{"formula": "potassium scandium molybdate", "sg": "P-3m1, no. 164", "case": "(0001) facet, outermost layer half a layer of KO2, subsurface Mo", "xc": "r²SCAN", "outer atoms move out from slab middle (O) [Å]": -0.02, "outer atoms move out from slab middle (K) [Å]": -0.10}
{"formula": "silicon ditelluride", "sg": "I-42d, no. 122", "case": "(110) facet, outermost layer SiTe2, subsurface SiTe2", "xc": "r2SCAN+rVV10", "outer atoms move out from slab middle (Si) [Å]": -0.44}